Within DFT-PBEsol, Ca2Sn4Se3S3 [P2/m] (1 + 1 superlattice) is found to have a compression modulus of 57 GPa. Co4Pt2Cu3Ni3 [Pmc21] (2 + 2 superlattice) was studied in DFT-r2SCAN, where its electronic density of states near the Fermi level (within about 0.4 eV) equals 0.877 states/eV per atom, its DOS spin polarization near E_F equals -64.94 % and its maximum atom-resolved spin moment equals 2.005 μB. the Eu-Ir-Pt compound Eu2Ir3Pt [R-3m] was studied in DFT-r2SCAN, where its V/N equals 18.6 Å^3/atom. Within DFT-r2SCAN, the Ti-Mo-Co compound Ti4MoCo3 [P4/mmm] (remark: doubtful: it includes the strain energy of another functional's geometry) is found to have an E_f of -0.24 eV/atom.